transition-state theory on r2SCAN+rVV10 gives (cyclopentadienyl)tris(dimethylamido)hafnium adsorbed on clean NiAl(110) surface (cell footprint 0.92 nm², gas pressure set to 10 Pa) (remark: not checked against measurements; crowded by its periodic images) a log10 of the equilibrium fractional coverage by the intact molecule at 250 °C, ignoring reactions of -6.7.
transition-state theory on r2SCAN+rVV10 gives (ethylcyclopentadienyl)(pyrrolyl)ruthenium adsorbed on a full inhibitor layer of (dimethylamino)trimethylsilane (bound by SiMe3(NMe2) + H* → SiC3H9* + C2H7N; 2.8 per nm²), less one molecule per cell, on amorphous SiO₂ with 4.1×10¹⁴ OH/cm² (cell footprint 1.45 nm², gas pressure set to 10 Pa) (remark: not checked against measurements; one patch of a glass that a learned potential made; the slab has a lower form; with estimated vibrations) a log10 of the equilibrium fractional coverage by the intact molecule at 250 °C, ignoring reactions of -7.8.
transition-state theory on optB88-vdW//r2SCAN+rVV10 predicts that HfCl4 adsorbed on a full inhibitor layer of FC6H4NH2 (bound by FC6H4NH2 + OH* → C6H5NF* + H2O; 3.3 per nm²), less one molecule per cell, on amorphous HfO2 with 6.7 OH per nm² (1.19 nm² cell, gas at 10 Pa) (remark: not checked against measurements; one patch of a glass that a learned potential made; with estimated vibrations) has a log10 of the equilibrium fractional coverage by the intact molecule at 250 °C, ignoring reactions of 0.0.
transition-state theory on rev-vdW-DF2//r2SCAN+rVV10 predicts that tricarbonyl(cycloheptatriene)molybdenum adsorbed on a full inhibitor layer of 3-hexyne (bound by hexyne → C6H9* + ½ H2; 3.4 per nm²), less one molecule per cell, on clean W(110) (cell footprint 1.48 nm², gas pressure set to 10 Pa) (remark: not checked against measurements; it binds more strongly between the inhibitors; with estimated vibrations) has a log10 of the equilibrium fractional coverage by the intact molecule at 250 °C, ignoring reactions of -9.6.
transition-state theory on rev-vdW-DF2//r2SCAN+rVV10 predicts that TiBr4 adsorbed on a full inhibitor layer of butanethiol (bound by BuSH → C4H9S* + ½ H2; 6.1 per nm²), less one molecule per cell, on clean Cu(111) (cell footprint 1.48 nm², gas pressure set to 10 Pa) (remark: not checked against measurements; with estimated vibrations) has a log10 of the equilibrium fractional coverage by the intact molecule at 400 °C, ignoring reactions of -8.5.
transition-state theory on rev-vdW-DF2//r2SCAN+rVV10 gives tricarbonyl(trimethylenemethane)ruthenium adsorbed on a full inhibitor layer of acetone (bound by acetone → C3H5O* + ½ H2; 4.4 per nm²) on clean Ru(0001) (cell footprint 1.57 nm², gas pressure set to 10 Pa) (remark: not checked against measurements; it binds more strongly between the inhibitors; rates may be too high at low temperature; with estimated vibrations) a log10 of the equilibrium fractional coverage by the intact molecule at 250 °C, ignoring reactions of -8.6.
transition-state theory on rev-vdW-DF2//r2SCAN+rVV10 predicts that MoCl5 adsorbed on a full inhibitor layer of methanesulfonic acid (bound by MeSO3H → CH3SO3* + ½ H2; 5.6 per nm²), less one molecule per cell, on bare TiN(100) (1.78 nm² cell, gas at 10 Pa) (remark: not checked against measurements; each molecule is taken to wait as the bound ion; the adsorbed precursor is ionized, so this holds only at about one per cell; with estimated vibrations) has a log10 of the equilibrium fractional coverage by the intact molecule at 400 °C, ignoring reactions of -5.6.
transition-state theory on ωB97M-V//r2SCAN+rVV10 predicts that bis(ethylcyclopentadienyl)ruthenium adsorbed on a full inhibitor layer of aniline (bound by aniline → aniline*; 0.9 per nm²) on non-crystalline Al₂O₃ with an areal fluorine density of 7.2 atoms nm⁻² (cell footprint 1.11 nm², gas pressure set to 10 Pa) (remark: not checked against measurements; one patch of a glass that a learned potential made; the slab has a lower form; with estimated vibrations) has a log10 of the equilibrium fractional coverage by the intact molecule at 250 °C, ignoring reactions of -5.7.
transition-state theory on rev-vdW-DF2//r2SCAN+rVV10 gives H2 adsorbed on a full inhibitor layer of N,N-dimethylaniline (bound by PhNMe2 → C8H10N* + ½ H2; 2.0 per nm²) on clean Mo(110) (cell footprint 1.54 nm², gas pressure set to 10 Pa) (remark: r2SCAN+rVV10 missed its lab check on layers' densities and losses) a log10 of the equilibrium fractional coverage by the intact molecule at 250 °C, ignoring reactions of -7.2.
transition-state theory on rev-vdW-DF2//r2SCAN+rVV10 predicts that pyridine adsorbed on bare c-TaN(100) (distorted) (cell footprint 1.54 nm², gas pressure set to 10 Pa) (remark: not checked against measurements; a structure isn't fully relaxed; its electronic state is in doubt; the ideal slab's distortion is peculiar to this cell) has a log10 of the equilibrium fractional coverage by the intact molecule at 250 °C, ignoring reactions of 0.0.
transition-state theory on HSE06-D3(BJ)//r2SCAN+rVV10 gives H2O adsorbed on a full inhibitor layer of butanethiol (bound by BuSH + OH* → C4H9S* + H2O; 5.7 per nm²) on wurtzite CoO(0001) with 5.7 bridging OH per nm² (a model of cobalt's native oxide) (1.40 nm² cell, gas at 10 Pa) (remark: r2SCAN+rVV10 missed its lab check on layers' densities and losses; includes a rearrangement of the surface; may be too slow, as its settled product isn't used) a log10 of the equilibrium fractional coverage by the intact molecule at 250 °C, ignoring reactions of -11.4.
transition-state theory on r2SCAN+rVV10 predicts that MoCl5 adsorbed on a full inhibitor layer of bis(dimethylamino)dimethylsilane (bound by SiMe2(NMe2)2 + H* → SiC4H12N* + C2H7N; 2.0 per nm²) on OH/NH-covered β-Si₃N₄(0001), with 6.0 OH nm⁻² and 6.0 NH nm⁻² (cell footprint 1.50 nm², gas pressure set to 10 Pa) (remark: not checked against measurements; the slab has a lower form; with estimated vibrations) has a log10 of the equilibrium fractional coverage by the intact molecule at 400 °C, ignoring reactions of -8.6.